First-principles data

Zr3NbC4 (space group Pm-3m) was studied in DFT (PBEsol), where its longitudinal sound velocity v<sub>l</sub> (polycrystalline) equals 8.514 km s⁻¹, its aggregate shear-wave velocity V<sub>S</sub> equals 5.196 km s⁻¹ and its θ<sub>D</sub> from the mean sound velocity equals 741.0 K.
InGa2PSb2 (space group I-4m2) was studied in r2SCAN meta-GGA, where its enthalpy of formation equals -0.22 eV per atom.
fluorite-type ScH<sub>2</sub> (space group Fm-3m) was studied in PET-OMAD-S (machine-learned potential), where its modulus of rigidity (Hill average) equals 58.30 GPa, its Young's modulus (Voigt–Reuss–Hill average) equals 145.3 GPa, its elastic stiffness constant C<sub>11</sub> equals 154.6 GPa, its elastic stiffness constant C<sub>12</sub> equals 66.16 GPa, its elastic stiffness constant C<sub>44</sub> equals 70.17 GPa and its Voigt-Reuss-Hill Poisson ratio ν<sub>VRH</sub> equals 0.247.
Zn<sub>2</sub>STe (space group P3m1) (+3% biaxial strain in the (0001) plane) was studied in DFT (PBEsol), where its V/N equals 24.4 Å³ per atom.